Relaxed structures from a DFT study of interstitial Li in MgZnO2 (Pmc21)

They can include metastable forms and reference structures, such as a clean host or a free molecule. Learned potentials proposed many of the starting structures, and made any amorphous part.

A periodic cell (LiMg16O32Zn16, charge +1), relaxed in r2SCAN:
65
Lattice="-6.5291 5.614 5.1527 -6.5291 5.614 -5.1527 -6.5291 -5.614 5.1527" pbc="T T T"
Mg -6.554 4.646 -2.643
O -8.181 3.741 -2.047
O -4.919 3.798 -2.02
O -9.805 6.492 -1.978
Mg -9.8 0.842 -0.127
Zn -11.504 3.788 -0.095
Zn -8.103 3.788 -0.093
Mg -13.022 0.99 -0.017
Mg -6.579 0.992 -0.013
Mg -3.271 1.023 0.02
Zn -4.907 3.755 -0.036
Mg -9.805 6.517 0.001
Mg -13.054 6.563 0.004
Zn -11.432 9.324 -0.028
O -13.057 10.328 0.541
O -11.336 1.89 0.595
O -8.264 1.89 0.601
O -4.936 1.88 0.582
O -13.074 4.7 0.601
O -6.531 4.699 0.599
O -11.423 7.45 0.582
O -9.803 4.615 0.667
Li -9.806 2.782 1.402
Mg -6.525 -0.967 2.512
Mg -3.274 -0.966 2.499
Mg -9.805 -0.928 2.547
Zn -14.701 7.47 2.51
Zn -14.735 1.873 2.564
Zn -4.875 1.871 2.566
Mg -13.064 4.664 2.571
Mg -6.544 4.66 2.57
Zn -11.456 7.529 2.567
Zn -11.567 1.82 2.665
Zn -8.055 1.809 2.656
Mg -9.802 4.823 2.686
O -4.897 -1.875 3.102
O -8.161 -1.817 3.132
O -9.811 0.978 3.107
O -11.396 3.747 3.09
O -8.213 3.739 3.089
O -14.698 3.751 3.139
O -4.907 3.751 3.137
O -16.332 6.506 3.085
O -13.138 0.873 3.183
O -6.476 0.875 3.185
O -13.077 6.545 3.166
O -9.802 6.654 3.211
Zn -8.171 -1.857 5.116
Mg -9.805 0.972 5.1
Zn -14.704 3.71 5.127
Zn -11.445 3.769 5.106
Zn -8.165 3.764 5.102
Mg -13.085 0.947 5.156
O -8.133 -3.734 5.734
O -9.803 -0.903 5.693
O -14.715 1.835 5.732
O -11.444 1.878 5.668
O -8.166 1.877 5.673
O -16.332 4.658 5.729
O -13.08 4.716 5.697
O -9.803 4.728 5.675
Mg -9.803 -0.985 7.658
Zn -14.678 1.914 7.718
Zn -11.435 1.854 7.658
O -13.058 0.928 8.315

A periodic cell (LiMg16O32Zn16, charge +1), relaxed in r2SCAN with forces of up to 0.23 eV/Å left:
65
Lattice="-6.5291 5.614 5.1527 -6.5291 5.614 -5.1527 -6.5291 -5.614 5.1527" pbc="T T T"
Mg -6.545 4.685 -2.582
O -4.882 3.76 -2.057
O -9.811 6.525 -2.059
O -8.177 3.765 -2.015
Mg -9.81 6.467 -0.12
Zn -11.552 9.442 -0.119
Mg -9.81 0.921 0.002
Mg -6.55 0.975 -0.002
Mg -3.281 0.991 -0.034
Zn -11.435 3.726 -0.027
Zn -8.186 3.725 -0.03
Zn -4.928 3.787 -0.046
Mg -13.032 6.625 -0.011
O -4.918 1.904 0.531
O -13.052 4.734 0.549
O -6.565 4.732 0.542
O -11.435 1.85 0.574
O -8.188 1.852 0.577
O -9.809 4.672 0.586
O -11.347 7.542 0.589
O -13.096 10.345 0.598
Mg -3.278 -0.966 2.506
Zn -14.71 1.878 2.521
Zn -4.911 1.877 2.517
Mg -13.077 4.672 2.513
Mg -6.544 4.676 2.506
Mg -6.536 -0.928 2.57
Zn -11.465 1.918 2.559
Zn -8.156 1.92 2.562
Mg -9.81 4.689 2.556
Zn -14.734 7.501 2.569
Mg -9.8 -0.809 2.682
Zn -11.532 7.45 2.654
O -8.192 -1.847 3.11
O -4.906 -1.849 3.141
O -14.713 3.769 3.099
O -11.454 3.797 3.136
O -8.164 3.8 3.136
O -4.908 3.771 3.093
O -9.809 6.589 3.129
O -13.087 0.952 3.169
O -9.81 1.037 3.192
O -6.532 0.953 3.169
O -16.339 6.512 3.174
O -13.122 6.518 3.178
Zn -14.619 3.826 5.048
Mg -6.545 -4.636 5.142
Zn -8.159 -1.827 5.114
Mg -13.116 1.01 5.141
Zn -11.438 3.769 5.119
Zn -8.184 3.77 5.119
Mg -9.811 1.036 5.156
O -8.175 -3.71 5.687
O -9.809 -0.87 5.663
O -14.805 1.924 5.742
O -11.471 1.896 5.734
O -8.15 1.896 5.735
O -13.057 4.725 5.75
O -9.81 4.726 5.696
O -16.348 4.622 5.801
Li -16.366 2.852 6.414
Mg -9.809 -0.94 7.638
Zn -11.416 1.886 7.721
Zn -14.621 1.85 7.795
O -13.032 0.908 8.322

A periodic cell (LiMg40O80Zn40, charge +1), relaxed in r2SCAN:
161
Lattice="13.0582 0 0 6.5291 5.614 -10.3053 6.5291 11.228 5.1527" pbc="T T T"
Mg 16.321 4.644 -7.753
Mg 6.536 4.644 -7.735
Mg 13.049 4.645 -7.736
Mg 9.793 4.653 -7.717
Zn 8.168 7.477 -7.723
Zn 11.418 7.478 -7.724
Zn 14.679 7.469 -7.72
Zn 17.965 7.468 -7.72
Mg 13.065 10.239 -7.726
Mg 19.578 10.239 -7.727
Mg 9.792 10.269 -7.734
Mg 16.322 10.259 -7.729
O 16.322 6.515 -7.156
O 22.851 12.183 -7.16
O 6.538 6.516 -7.132
O 9.793 6.525 -7.114
O 13.048 6.517 -7.132
O 11.42 9.368 -7.14
O 14.695 9.351 -7.144
O 17.948 9.35 -7.144
O 21.223 9.368 -7.139
O 13.123 12.103 -7.088
O 16.322 12.131 -7.119
O 19.52 12.102 -7.087
Zn 4.901 3.738 -5.172
Zn 14.685 3.739 -5.172
Mg 6.536 6.556 -5.163
Mg 13.052 6.557 -5.163
Mg 16.323 6.552 -5.181
Zn 8.163 9.344 -5.152
Zn 11.424 9.345 -5.152
Zn 14.692 9.346 -5.163
Zn 17.954 9.346 -5.163
Mg 22.851 12.174 -5.16
Zn 8.167 3.735 -5.14
Zn 11.422 3.735 -5.141
Mg 9.794 6.561 -5.142
Mg 13.086 12.162 -5.111
Mg 16.322 12.177 -5.149
Mg 19.559 12.162 -5.11
Zn 14.697 14.964 -5.136
Zn 17.947 14.964 -5.137
Zn 21.214 14.968 -5.149
Zn 24.488 14.968 -5.149
O 16.322 4.682 -4.582
O 8.158 7.467 -4.556
O 11.429 7.467 -4.556
O 14.693 7.461 -4.588
O 17.953 7.461 -4.588
O 9.793 10.309 -4.56
O 16.323 10.301 -4.558
O 11.432 13.078 -4.593
O 21.213 13.079 -4.593
O 13.053 15.915 -4.561
O 19.591 15.915 -4.562
O 22.851 15.94 -4.594
O 6.528 4.688 -4.548
O 9.794 4.688 -4.538
O 13.059 4.689 -4.549
O 13.061 10.289 -4.546
O 19.584 10.289 -4.545
O 14.703 13.083 -4.54
O 17.942 13.083 -4.54
O 16.322 15.921 -4.54
Zn 4.896 1.86 -2.577
Zn 8.134 1.916 -2.565
Zn 11.452 1.916 -2.566
Zn 14.689 1.86 -2.578
Mg 16.322 4.619 -2.62
Mg 6.515 4.674 -2.574
Mg 9.793 4.669 -2.565
Mg 13.071 4.674 -2.575
Zn 8.155 7.476 -2.568
Zn 11.432 7.476 -2.568
Zn 14.693 7.471 -2.613
Zn 17.953 7.472 -2.613
Mg 9.793 10.263 -2.585
Mg 13.048 10.262 -2.585
Mg 16.322 10.264 -2.599
Mg 19.596 10.261 -2.584
Zn 11.427 13.085 -2.587
Zn 21.216 13.086 -2.587
Zn 14.705 13.085 -2.549
Zn 17.939 13.085 -2.55
O 4.895 3.745 -1.992
O 14.69 3.745 -1.992
O 8.149 3.786 -1.978
O 11.438 3.786 -1.978
O 9.793 6.541 -1.964
O 16.323 6.503 -2.023
O 8.162 9.363 -1.984
O 11.424 9.363 -1.984
O 14.692 9.357 -2.002
O 17.951 9.356 -2.001
O 9.792 12.138 -1.986
O 13.057 12.131 -1.979
O 19.586 12.131 -1.979
O 11.426 14.967 -2.013
O 14.693 14.967 -1.978
O 17.951 14.967 -1.979
O 21.217 14.968 -2.013
O 6.507 6.546 -1.949
O 13.08 6.546 -1.949
O 16.322 12.107 -1.931
Mg 16.323 6.456 -0.087
Zn 14.613 9.405 -0.055
Zn 18.03 9.406 -0.054
Mg 3.264 0.951 0.008
Mg 6.531 0.954 0.006
Mg 13.056 0.953 0.006
Zn 4.907 3.72 -0.005
Zn 14.679 3.718 -0.005
Zn 8.149 3.771 0.009
Zn 11.438 3.771 0.009
Mg 6.489 6.594 0.02
Mg 9.793 6.579 0.005
Mg 13.098 6.594 0.02
Zn 8.182 9.362 0
Zn 11.406 9.362 0
Mg 16.323 12.138 0.038
Mg 9.793 12.187 -0.006
Mg 13.051 12.194 -0.004
Mg 19.594 12.193 -0.003
Mg 9.794 1.013 0.05
O 1.63 1.849 0.593
O 4.899 1.85 0.592
O 8.143 1.887 0.598
O 11.444 1.887 0.599
O 3.264 4.655 0.603
O 6.506 4.722 0.612
O 9.793 4.707 0.606
O 13.081 4.722 0.612
O 8.141 7.479 0.594
O 11.446 7.479 0.594
O 14.785 7.509 0.642
O 17.86 7.509 0.643
O 9.793 10.316 0.615
O 13.04 10.319 0.612
O 19.605 10.318 0.612
O 11.424 13.089 0.584
O 14.696 13.067 0.599
O 17.95 13.067 0.599
O 21.221 13.089 0.584
O 16.322 10.225 0.705
Li 16.32 8.401 1.43
Zn 8.192 7.488 2.579
Zn 11.394 7.487 2.578
Mg 6.523 10.27 2.586
Mg 9.792 10.275 2.589
Mg 13.061 10.27 2.586
Zn 5.013 7.416 2.697
Zn 14.572 7.415 2.699
Mg 16.321 10.423 2.723
O 14.729 9.342 3.128
O 17.913 9.343 3.129
O 8.154 9.361 3.174
O 11.431 9.361 3.173
O 9.793 12.144 3.187
O 13.064 12.139 3.184
O 19.579 12.139 3.184
O 16.322 12.259 3.23

A periodic cell (LiMg16O32Zn16, charge +1), relaxed in r2SCAN:
65
Lattice="-6.5291 5.614 5.1527 -6.5291 5.614 -5.1527 -6.5291 -5.614 5.1527" pbc="T T T"
Mg -6.529 4.634 -2.637
O -8.158 3.743 -2.024
O -4.909 3.758 -1.973
O -9.787 6.495 -2.022
Zn -8.162 3.663 -0.071
Mg -9.861 6.599 -0.079
Mg -9.786 0.926 0.001
Mg -6.53 0.928 0.001
Mg -3.262 0.981 -0.018
Zn -11.379 3.772 0.018
Zn -4.942 3.773 0.017
Mg -13.063 6.587 0.007
Zn -11.387 9.35 0.036
O -13.044 10.32 0.54
O -8.158 1.838 0.583
O -11.407 1.874 0.559
O -4.908 1.875 0.559
O -13.03 4.712 0.609
O -11.437 7.477 0.609
O -9.716 4.748 0.685
O -6.598 4.746 0.682
Li -8.163 5.613 1.45
Mg -3.258 -0.981 2.514
Zn -11.434 1.843 2.541
Zn -4.883 1.845 2.541
Mg -9.808 -0.919 2.612
Mg -6.507 -0.919 2.609
Zn -14.686 1.851 2.551
Zn -8.158 1.895 2.569
Mg -16.286 4.647 2.579
Mg -13.089 4.648 2.579
Zn -14.686 7.457 2.569
Zn -11.415 7.477 2.595
Mg -9.915 4.593 2.703
Mg -6.403 4.593 2.701
O -13.058 0.881 3.134
O -8.158 3.82 3.106
O -9.746 6.513 3.145
O -4.878 -1.855 3.181
O -8.157 -1.772 3.205
O -9.79 0.955 3.186
O -6.525 0.955 3.187
O -14.687 3.714 3.196
O -11.516 3.695 3.199
O -4.802 3.696 3.2
O -16.322 6.516 3.183
O -13.051 6.516 3.183
Mg -6.524 -4.634 5.134
Mg -12.985 0.984 5.078
Zn -8.158 3.752 5.12
Zn -8.159 -1.83 5.197
Mg -9.782 0.973 5.159
Zn -14.688 3.694 5.185
Zn -11.459 3.736 5.187
O -8.157 -3.733 5.715
O -8.158 1.884 5.734
O -9.801 4.706 5.691
O -9.816 -0.902 5.761
O -14.688 1.746 5.783
O -11.408 1.863 5.762
O -16.297 4.677 5.794
O -13.079 4.677 5.791
Zn -11.427 1.863 7.748
Zn -14.686 2.014 7.828
O -13.098 0.899 8.297

A periodic cell (LiMg16O32Zn16, charge +1), relaxed in HSE06 with forces of up to 0.16 eV/Å left:
65
Lattice="-6.5291 5.614 5.1527 -6.5291 5.614 -5.1527 -6.5291 -5.614 5.1527" pbc="T T T"
Mg -6.55 4.65 -2.639
O -8.178 3.743 -2.045
O -4.918 3.789 -2.018
O -9.804 6.499 -1.985
Mg -9.805 0.854 -0.116
Zn -11.509 3.789 -0.094
Zn -8.099 3.789 -0.093
Mg -13.03 0.988 -0.016
Mg -6.577 0.987 -0.017
Mg -3.274 1.015 0.011
Zn -4.905 3.754 -0.035
Mg -9.803 6.52 -0.003
Mg -13.053 6.565 0.001
Zn -11.43 9.327 -0.027
O -13.056 10.325 0.544
O -11.346 1.9 0.606
O -8.262 1.898 0.604
O -4.936 1.879 0.581
O -13.079 4.701 0.591
O -6.529 4.699 0.594
O -11.422 7.452 0.581
O -9.804 4.608 0.652
Li -9.806 2.788 1.39
Mg -6.529 -0.963 2.513
Mg -3.274 -0.963 2.502
Mg -9.805 -0.934 2.545
Zn -14.703 7.473 2.511
Zn -14.728 1.872 2.564
Zn -4.878 1.873 2.563
Mg -13.066 4.662 2.565
Mg -6.541 4.661 2.567
Zn -11.453 7.524 2.565
Zn -11.547 1.819 2.662
Zn -8.058 1.819 2.655
Mg -9.805 4.799 2.675
O -4.901 -1.87 3.107
O -8.16 -1.822 3.135
O -9.801 0.976 3.11
O -14.701 3.748 3.14
O -11.403 3.738 3.1
O -8.207 3.739 3.098
O -4.905 3.748 3.14
O -16.333 6.513 3.094
O -13.123 0.883 3.18
O -6.483 0.884 3.178
O -13.079 6.546 3.159
O -9.804 6.633 3.198
Zn -8.174 -1.86 5.117
Mg -9.803 0.971 5.108
Zn -14.707 3.712 5.126
Zn -11.443 3.764 5.111
Zn -8.164 3.764 5.108
Mg -13.084 0.949 5.155
O -8.143 -3.734 5.734
O -9.804 -0.906 5.695
O -14.713 1.838 5.736
O -11.444 1.877 5.676
O -8.163 1.878 5.676
O -16.332 4.663 5.726
O -13.08 4.711 5.697
O -9.803 4.723 5.677
Mg -9.804 -0.979 7.662
Zn -14.684 1.911 7.719
Zn -11.433 1.86 7.665
O -13.058 0.933 8.312

A periodic cell (LiMg16O32Zn16, net moment 1 μB), relaxed in HSE06 with forces of up to 0.15 eV/Å left:
65
Lattice="-6.5291 5.614 5.1527 -6.5291 5.614 -5.1527 -6.5291 -5.614 5.1527" pbc="T T T"
Mg -6.549 4.65 -2.641
O -8.178 3.742 -2.05
O -4.918 3.789 -2.02
O -9.804 6.493 -1.981
Mg -9.804 0.851 -0.116
Zn -11.509 3.796 -0.098
Zn -8.098 3.796 -0.097
Mg -13.027 0.99 -0.015
Mg -6.58 0.99 -0.015
Mg -3.274 1.017 0.013
Zn -4.906 3.758 -0.036
Mg -9.804 6.516 -0.001
Mg -13.053 6.564 0.002
Zn -11.43 9.328 -0.028
O -13.054 10.33 0.545
O -11.342 1.903 0.603
O -8.265 1.902 0.603
O -4.936 1.882 0.579
O -13.079 4.704 0.598
O -6.528 4.704 0.598
O -11.422 7.452 0.58
O -9.804 4.61 0.661
Li -9.805 2.799 1.382
Mg -6.529 -0.964 2.512
Mg -3.275 -0.964 2.5
Mg -9.804 -0.934 2.547
Zn -14.704 7.47 2.511
Zn -14.73 1.868 2.564
Zn -4.878 1.868 2.564
Mg -13.066 4.66 2.569
Mg -6.541 4.66 2.569
Zn -11.455 7.521 2.565
Zn -11.548 1.814 2.657
Zn -8.06 1.814 2.655
Mg -9.804 4.803 2.683
O -4.901 -1.872 3.102
O -8.161 -1.825 3.132
O -9.804 0.971 3.112
O -14.702 3.747 3.138
O -11.4 3.738 3.096
O -8.207 3.738 3.096
O -4.905 3.746 3.138
O -16.333 6.506 3.096
O -13.127 0.878 3.182
O -6.481 0.878 3.182
O -13.08 6.542 3.164
O -9.804 6.636 3.203
Zn -8.172 -1.856 5.117
Mg -9.804 0.971 5.106
Zn -14.706 3.713 5.125
Zn -11.445 3.766 5.109
Zn -8.163 3.766 5.108
Mg -13.084 0.95 5.154
O -8.141 -3.732 5.732
O -9.804 -0.903 5.696
O -14.715 1.838 5.733
O -11.444 1.877 5.673
O -8.164 1.877 5.673
O -16.333 4.664 5.729
O -13.082 4.716 5.698
O -9.803 4.728 5.676
Mg -9.804 -0.981 7.661
Zn -14.681 1.907 7.718
Zn -11.433 1.856 7.663
O -13.057 0.928 8.317

A periodic cell (LiMg16O32Zn16, charge +1), relaxed in DD-RSH-CAM with forces of up to 0.21 eV/Å left:
65
Lattice="-6.5291 5.614 5.1527 -6.5291 5.614 -5.1527 -6.5291 -5.614 5.1527" pbc="T T T"
Mg -6.545 4.658 -2.632
O -8.175 3.751 -2.05
O -4.914 3.788 -2.02
O -9.803 6.504 -1.976
Mg -9.804 0.848 -0.112
Zn -11.512 3.789 -0.097
Zn -8.097 3.79 -0.096
Mg -13.035 0.976 -0.016
Mg -6.574 0.975 -0.017
Mg -3.276 0.997 0.005
Zn -4.902 3.756 -0.031
Mg -9.804 6.521 0
Zn -11.432 9.329 -0.029
O -11.343 1.9 0.604
O -8.266 1.9 0.602
O -4.933 1.873 0.571
O -9.804 4.6 0.647
O -13.078 4.703 0.59
O -6.53 4.704 0.591
O -11.425 7.449 0.577
O -13.055 10.324 0.557
Li -9.806 2.792 1.36
Mg -6.534 -0.955 2.521
Mg -3.275 -0.951 2.511
Mg -9.803 -0.932 2.542
Zn -14.702 7.476 2.512
Zn -14.726 1.869 2.561
Zn -4.88 1.869 2.56
Mg -13.067 4.667 2.561
Mg -6.541 4.669 2.561
Zn -11.452 7.518 2.565
Zn -11.536 1.824 2.659
Zn -8.069 1.825 2.656
Mg -9.804 4.795 2.664
O -4.904 -1.863 3.103
O -8.164 -1.827 3.133
O -9.802 0.973 3.115
O -11.4 3.746 3.101
O -8.207 3.747 3.101
O -14.699 3.751 3.135
O -4.909 3.751 3.135
O -16.333 6.517 3.105
O -13.116 0.889 3.181
O -6.489 0.889 3.179
O -13.082 6.545 3.164
O -9.804 6.62 3.196
Zn -8.177 -1.858 5.122
Mg -6.527 0.947 5.15
Mg -9.802 0.961 5.109
Zn -14.704 3.716 5.124
Zn -11.443 3.766 5.116
Zn -8.165 3.766 5.116
Mg -13.081 0.948 5.152
O -8.148 -3.741 5.724
O -9.804 -0.905 5.709
O -14.712 1.835 5.73
O -11.44 1.871 5.673
O -8.166 1.872 5.673
O -16.333 4.664 5.727
O -13.081 4.71 5.71
O -9.804 4.717 5.692
Mg -9.804 -0.971 7.672
Zn -14.685 1.903 7.718
Zn -11.434 1.862 7.665
O -13.054 0.932 8.318

A periodic cell (LiMg16O32Zn16, net moment 1 μB), relaxed in DD-RSH-CAM with forces of up to 0.20 eV/Å left:
65
Lattice="-6.5291 5.614 5.1527 -6.5291 5.614 -5.1527 -6.5291 -5.614 5.1527" pbc="T T T"
Mg -6.544 4.659 -2.633
O -8.174 3.751 -2.055
O -4.914 3.787 -2.022
O -9.804 6.5 -1.973
Mg -9.803 0.846 -0.112
Zn -11.513 3.794 -0.1
Zn -8.095 3.794 -0.1
Mg -13.032 0.977 -0.016
Mg -6.575 0.977 -0.016
Mg -3.275 0.998 0.006
Zn -4.902 3.759 -0.031
Mg -9.804 6.516 0.001
Zn -11.432 9.331 -0.029
O -11.339 1.902 0.601
O -8.268 1.902 0.601
O -4.933 1.874 0.57
O -13.079 4.706 0.595
O -6.528 4.706 0.595
O -11.424 7.448 0.576
O -13.053 10.328 0.558
O -9.804 4.6 0.653
Li -9.805 2.802 1.351
Mg -6.535 -0.955 2.519
Mg -3.275 -0.951 2.51
Mg -9.804 -0.932 2.543
Zn -14.703 7.473 2.511
Zn -14.726 1.866 2.561
Zn -4.881 1.866 2.56
Mg -13.067 4.668 2.563
Mg -6.541 4.668 2.563
Zn -11.454 7.516 2.566
Zn -11.537 1.822 2.657
Zn -8.071 1.822 2.657
Mg -9.803 4.798 2.669
O -4.904 -1.863 3.098
O -8.165 -1.827 3.131
O -9.804 0.968 3.119
O -14.699 3.749 3.133
O -11.399 3.746 3.099
O -8.208 3.747 3.099
O -4.909 3.749 3.133
O -16.333 6.512 3.107
O -13.12 0.885 3.183
O -6.489 0.885 3.183
O -13.082 6.542 3.168
O -9.804 6.622 3.199
Zn -8.176 -1.855 5.121
Mg -9.804 0.96 5.109
Zn -14.704 3.717 5.123
Zn -11.443 3.768 5.116
Zn -8.164 3.768 5.116
Mg -13.081 0.947 5.151
Mg -6.526 0.947 5.151
O -8.146 -3.74 5.722
O -9.804 -0.903 5.711
O -14.712 1.834 5.728
O -11.441 1.871 5.67
O -8.166 1.871 5.67
O -16.333 4.665 5.729
O -13.083 4.714 5.711
O -9.803 4.721 5.693
Mg -9.804 -0.972 7.672
Zn -14.683 1.901 7.718
Zn -11.433 1.86 7.663
O -13.054 0.929 8.321
